Calculations on ordered K₀.₅Na₀.₅IO₃ [P2₁/c] with DD-r2SCANH with spin-orbit coupling yield a calculated band-gap energy of 6.93 eV.

Calculations on Si-wadeite (potassium tetrasilicate) with r2SCAN yield an ε(0) of 7.0.

Calculations on Ti₈Li₂O₁₇ [C2/m] with HSE06 yield a calculated direct band gap of 4.65 eV.

Calculations on MgRb₂SiO₄ [I4̄] with HSE06 yield a calculated band-gap energy of 5.63 eV.